Computed values

crystal & space group & system & theory & remark & isotropic hyperfine coupling constant of ⁶⁷Zn [MHz] & axial component (A∥ − A$_{iso}$)/2 of the ⁶⁷Zn hyperfine tensor [MHz] \\
\hline
wurtzite ZnO & - & defect pair of a Li-for-Zn substitution and a Mg-for-Zn substitution, charge 0, spin 1/2, about Cs symmetry, nucleus: Zn with 4 O at 1.94 to 2.01 Å, 2.01 Å from the atom with the most spin, mean of 2 alike & DD-PBE0 on HSE06 geometries & the isotropic part lacks core polarization & -20.8 & -2.18 \\
beta-Ga$_{2}$O$_{3}$ & - & defect pair of a Cl-for-O substitution and a Zn-for-Ga substitution, charge +1, spin 1/2, on the Ga site with 4 O at a mean 1.84 Å and the O site with 3 Ga at a mean 1.91 Å, about C1 symmetry, nucleus: Zn with 3 O at 1.84 to 1.93 Å and 1 Cl at 2.31 Å, part of the defect, 1.93 Å from the atom with the most spin & PBEsol on HSE06 geometries & the isotropic part lacks core polarization & -11.8 & -1.33 \\
wurtzite AlN & P6$_{3}$mc & defect pair of a Zn-for-Al substitution and a missing N atom, charge -1, spin 1/2, about Cs symmetry, nucleus: Zn with 3 N at 2.03 to 2.09 Å, part of the defect, 2.86 Å from the atom with the most spin & DD-PBE0 on HSE06 geometries & the isotropic part lacks core polarization & 62.9 & 4.60 \\
zinc-blende GaAs & F-43m & Zn on Ga's site next to a vacancy of As, charge -1, spin 1/2, about Cs symmetry, nucleus: Zn with 3 As at 2.39 to 2.40 Å, part of the defect, 4.12 Å from the atom with the most spin & r²SCAN on HSE06 geometries & this charge is never the stable one; the isotropic part lacks core polarization & -0.29 & 0.03 \\
InGaZnO$_{4}$ & P2/m & defect pair of a Zn-on-Ga antisite defect and a missing O atom, Ga and Zn ordered in rows, charge 0, spin 1/2, on the O site with 2 Ga and 2 Zn at a mean 1.99 Å, about Cs symmetry, nucleus: Zn with 4 O at 1.97 to 2.12 Å, part of the defect, 3.35 Å from the atom with the most spin & PBEsol on HSE06 geometries & this charge is never the stable one; the isotropic part lacks core polarization & 55.2 & 2.97 \\
diamond (C) & - & substitutional Zn, charge +1, spin 3/2, about Td symmetry, nucleus: Zn with 4 C at 1.82 Å, part of the defect, 1.82 Å from the atom with the most spin & DD-PBE0 on HSE06 geometries & the isotropic part lacks core polarization & -44.5 & 0.00 \\